formula, space group, system, method, result
Cu2MoRu, "P4/mmm, tetragonal", same cell size and shape as Ti2MoRu, DFT (r2SCAN), "resistivity times mean free path, ρλ (in the basal plane) 6.459 10⁻¹⁶ Ω m²; resistivity times mean free path, ρλ (along c) 11.63 10⁻¹⁶ Ω m²"
aluminium (Al), "Fm-3m, cubic", (001)-plane biaxial strain: -1.5%, DFT (r2SCAN), "resistivity times mean free path, ρλ (in the basal plane) 5.474 10⁻¹⁶ Ω m²; resistivity times mean free path, ρλ (along c) 5.194 10⁻¹⁶ Ω m²"
hexagonal tungsten monocarbide, -, (0001)-plane biaxial strain: +1%, DFT (PBE), "resistivity times mean free path, ρλ (in the basal plane) 23.75 10⁻¹⁶ Ω m²; resistivity times mean free path, ρλ (along c) 31.95 10⁻¹⁶ Ω m²; energy relative to the unstrained cell 5.512 meV/atom; mean in-plane stress, positive in tension 8.357 GPa"
rock-salt YSe, Fm-3m, +2% biaxial strain in the (001) plane, DFT (PBEsol), "resistivity times mean free path, ρλ (in the basal plane) 10.90 10⁻¹⁶ Ω m²; resistivity times mean free path, ρλ (along c) 10.46 10⁻¹⁶ Ω m²; energy relative to the unstrained cell 12.98 meV/atom; mean in-plane stress, positive in tension 4.202 GPa"
CsCl-type YZn, -, [001] axis strained uniaxially by +1.5%, DFT (PBEsol), "resistivity times mean free path, ρλ (in the basal plane) 11.45 10⁻¹⁶ Ω m²; resistivity times mean free path, ρλ (along c) 9.840 10⁻¹⁶ Ω m²; energy relative to the unstrained cell 0.696 meV/atom; uniaxial stress, positive in tension 0.743 GPa"
ε-ZrH2, I4/mmm, -, DFT (PBEsol), "resistivity times mean free path, ρλ (in the basal plane) 19.83 10⁻¹⁶ Ω m²; resistivity times mean free path, ρλ (along c) 17.85 10⁻¹⁶ Ω m²"
CsCl-type AuZn, -, "+1% strain along [111], no Poisson relaxation", DFT (PBEsol), "resistivity times mean free path, ρλ (in the basal plane) 8.185 10⁻¹⁶ Ω m²; resistivity times mean free path, ρλ (along c) 8.069 10⁻¹⁶ Ω m²; energy relative to the unstrained cell 1.091 meV/atom; uniaxial stress, positive in tension 2.186 GPa"
Ti2Cd, "I4/mmm, tetragonal", same cell size and shape as Ti2Pd, DFT (r2SCAN), "resistivity times mean free path, ρλ (in the basal plane) 9.959 10⁻¹⁶ Ω m²; resistivity times mean free path, ρλ (along c) 24.46 10⁻¹⁶ Ω m²"